the gas-phase dissociative electron attachment e⁻ + SiF(NHMe) → Si(NHMe)⁻ + F | CCSD(T)//ωB97X-D3(BJ) (remark: not checked against measurements; a ground state's spin is unsure) | thermochemical reaction threshold ΔE(0 K): 6.26 eV
the gas-phase dissociative ionization e⁻ + CF3CO → CF3C⁺ (rearranged) + O + 2 e⁻, parent molecule: trifluoroacetyl radical | B2GP-PLYP-D3(BJ)//ωB97X-D3(BJ) (remark: not checked against measurements) | thermochemical reaction threshold ΔE(0 K): 16.53 eV
Si (elemental silicon), gold–hydrogen defect pair (Au<sub>Si</sub>–H<sub>i</sub>), charge -1, spin 1/2, about C1 symmetry, nucleus: Si with 4 Si at 2.36 to 2.37 Å, 7.72 Å from the atom with the most spin | DD-PBE0 on HSE06 geometries (remark: the isotropic part lacks core polarization) | A<sub>iso</sub>(²⁹Si): -24.3 MHz | anisotropic HF interaction constant b for ²⁹Si (defined by A∥ = a + 2b): -4.10 MHz
amorphous In-Ga-Zn oxide (In:Ga:Zn = 10:1:1), O atom (bonded to 2 In and 1 Ga; 3.18 Å from the defect) at an O vacancy (charge 0; the missing O was bonded to 3 In; nearest metals In at 1.4 Å, In at 2.1 Å, In at 2.2 Å, In at 3.2 Å and In at 3.6 Å) | LAK on r²SCAN geometries (remark: such values missed their lab check; a learned potential made the glass) | ¹⁷O QCC (C_Q): 3.87 MHz
the aqueous conversion of [RuO2(H2O)4]²⁺ (octahedral, triplet) to [RuO(OH)2(H2O)3]²⁺ (octahedral, singlet), balanced by liquid water | r²SCAN-D4/SMD//B3LYP-D4 with no outer waters (remark: not checked against measurements) | standard free energy change ΔG° at 25 °C: 9.0 kJ/mol
α-quartz SiO<sub>2</sub>(0001) with 9.7 geminal OH groups per nm², etch step (*O)2Si(OH)2 + HI(g) → (*O)2SiI(OH) + H2O(g) (HI replacing OH), in-plane supercell area: 1.44 nm2 | r²SCAN+rVV10 | ZPE correction to E<sub>ads</sub> before reaction: 0.03 eV | zero-point correction to ΔE<sub>r</sub>, non-interacting reactants to non-interacting products: 0.05 eV
Ir(111)-(2×2)-O (θ = 1/4, fcc sites), Ti atom (bonded to 4 N, and to O of the surface) of intact adsorbed Ti(NMe2)4, areal coverage of 0.98 per square nanometer | r²SCAN+rVV10 (remark: partly dissociated, with a bond stretched by over 18%) | smallest bond length d(Ti–N): 1.92 Å | largest bond length d(Ti–N): 2.34 Å | interatomic distance of the Ti-O bond (adsorbate to substrate): 2.05 Å | height along the surface normal, measured from the adsorbate-free slab's topmost heavy atom: 1.5 Å
a shorted capacitor of tetragonal (P4mm) PbTiO3 (001) between Rh-ended RhAl(001) electrodes, 17 cation planes thick, ending in TiO2, CsCl-type RhAl strained to fit the film, abrupt single-domain model, at the interface that the polarization points away from | r²SCAN+rVV10 (remark: not checked against measurements; the electrode is strained by up to 7.8%) | surface density of contacts between the film's O and the electrode's Rh: 13.3 per nm² | shortest distance from a film oxygen atom to an electrode rhodium atom: 2.06 Å | interatomic distance averaged over O(film)···Rh(electrode) contacts: 2.06 Å | surface density of contacts between the film's Ti and the electrode's Rh: 26.6 per nm² | shortest distance from a film titanium atom to an electrode rhodium atom: 3.03 Å | interatomic distance averaged over Ti(film)···Rh(electrode) contacts: 3.03 Å
the gas-phase dissociative ionization e⁻ + Si(SiMe3)Cl2 → Si(SiMe3)Cl⁺ + Cl + 2 e⁻ | ωB97M-V//ωB97X-D3(BJ) (remark: not checked against measurements) | thermochemical reaction threshold ΔE(0 K): 11.00 eV
gaseous CHF=CH, name: 2-fluorovinyl radical | binary-encounter-Bethe (BEB) theory on Hartree-Fock orbitals with an ωB97M-V threshold | total electron ionization (EI) cross-section maximum: 4.96 Å²
TiCl<sub>3</sub> adsorbed on the Si-terminated C54 TiSi<sub>2</sub>(111) surface | rev-vdW-DF2 (remark: this method missed its lab check) | adsorbate binding energy (negative = attractive): -1.95 eV | reaction energy of formation from solid titanium, gaseous HCl and gaseous H<sub>2</sub>: -4.63 eV
amorphous In-Ga oxide (In:Ga = 2:1), Ga atom (bonded to 4 O at 1.82 to 1.90 Å), defect-free, quenched sample 2 | r²SCAN with semicore states (remark: such values missed their lab check; a learned potential made the glass) | C_Q(⁷¹Ga): 17.5 MHz
CF adsorbed on β-Si3N4(0001) with 6.0 NH2 and 6.0 NH per nm², coverage 0.67 per nm², intact | HSE06-D3//r²SCAN+rVV10 (remark: not checked against measurements; at best metastable, as a reacted form is lower in r2SCAN+rVV10) | electronic adsorption energy ΔE<sub>ads</sub>, exothermic negative: -1.24 eV
low-density amorphous InGaZnO<sub>4</sub> (4.75 g/cm³), Ga atom (bonded to 4 O; 3.66 Å from the defect) at interstitial H (charge +1; as a hydroxyl; nearest metals Ga at 2.5 Å, In at 2.8 Å, In at 2.9 Å, In at 3.0 Å and In at 3.0 Å) | r2SCAN (remark: such values missed their lab check; a learned potential made the glass; includes a lasting rearrangement of the glass) | C_Q(⁷¹Ga): 21.7 MHz | quadrupolar asymmetry parameter η<sub>Q</sub>: 0.50
polar orthorhombic ZrO<sub>2</sub> (space group 29) with cation-site Ba at 3.12% and compensating O vacancies on 1.56% of the O sublattice, (111) film, in-plane biaxial strain +3%, a single quasi-random Zr<sub>31</sub>BaO<sub>63</sub> configuration | r²SCAN+rVV10 | average transverse effective charge Z*<sub>T</sub> of Ba: 2.83 e | average transverse effective charge Z*<sub>T</sub> of Zr: 5.35 e | average transverse effective charge Z*<sub>T</sub> of O: -2.68 e
gaseous CH3Cl | ωB97X-D3(BJ) | total dipole moment: 1.95 D
unsupported 6-cation-layer (010) slab cleaved from ferroelectric o-HfO<sub>2</sub> (Pca21), polar c axis, 2×1 supercell, clean surfaces | LDA on r²SCAN+rVV10 geometries (remark: not checked against measurements) | surface energy γ (mean of both faces): 2.04 J/m2 | excess energy over the monoclinic bulk crystal (space group P21/c): 605.7 meV per cation | energy of the parent bulk crystal relative to the bulk monoclinic (P21/c) phase: 48.6 meV per cation | abs. face-to-face vacuum-level offset: 0.03 eV
lutetium and niobium co-doped tetragonal-phase ZrO<sub>2</sub> (P42/nmc), at 6.25% and 6.25% of cation sites, respectively, no applied stress, one SQS realization with cell contents Zr<sub>28</sub>Lu<sub>2</sub>Nb<sub>2</sub>O<sub>64</sub> | r²SCAN+rVV10 | average transverse effective charge Z*<sub>T</sub> of Lu: 3.99 e | average transverse effective charge Z*<sub>T</sub> of Zr: 5.46 e | average transverse effective charge Z*<sub>T</sub> of Nb: 6.13 e | average transverse effective charge Z*<sub>T</sub> of O: -2.71 e
reaction Ni(tmeda)Cl2* → Ni(tmeda)Cl* + Cl* on Al/Ni-terminated NiAl(110), tmeda: tetramethylethylenediamine | RPBE//rev-vdW-DF2 (remark: this method puts whole depositions too far uphill; may be bound too weakly, as this method favours another spin) | reaction energy at infinite separation of the adsorbed species: -0.56 eV
gas-phase reaction PBr3 + H2O → PBr2(OH) + HBr | transition-state theory on r²SCAN-D4//PBE0-D3(BJ) (remark: not checked against measurements; the barrier from the reactants' complex may be much higher) | log10 k<sub>eff</sub> (s⁻¹) per molecule at 100 Pa co-reactant pressure and 200 °C: -14.5 | log10 k<sub>eff</sub> (s⁻¹) per molecule at 100 Pa co-reactant pressure and 300 °C: -11.5 | log10 k<sub>eff</sub> (s⁻¹) per molecule at 100 Pa co-reactant pressure and 400 °C: -9.4
Mo<sub>2</sub>N (dimolybdenum nitride) (space group I4<sub>1</sub>/amd), free-standing [100] nanowire (d = 0.57 nm), Mo<sub>6</sub>N<sub>3</sub> per period, 9 atoms in total | PBEsol on rescaled r²SCAN geometries (remark: partly reconstructed from the ideal cut) | Fermi-level density of states D(E<sub>F</sub>) after broadening (E<sub>F</sub> lying in the energy gap): 0.0890 states/(eV atom)
layered hexagonal (held flat) AlN with Mg on 16.7% of the cation sites and Si on 16.7% of the cation sites, stress-free, one quasi-random Al32Mg8Si8N48 cell | PBEsol (remark: not checked against measurements) | lattice constant a: 3.316 Å | c-axis lattice parameter: 4.147 Å
pseudomorphic Al/c-TaN(100) with a clean substrate surface | rev-vdW-DF2 (remark: the same calculation in r2SCAN+rVV10 missed its lab check on wetting; includes a change of the substrate itself; a form with a torn or sheared substrate is lower; a soft, vacancy-free slab, unlike the real crystal; the slab's layers can slide, which moves energies by 0.2 eV) | formation energy per atom of monolayer 3 relative to the unstrained bulk metal: 0.05 eV
one Ru atom on free-standing pristine monolayer 1H-MoS2, at 4% biaxial tension, where it lands | r²SCAN+rVV10 (remark: this method missed its lab check) | distance from the sheet's mid-plane: 2.63 Å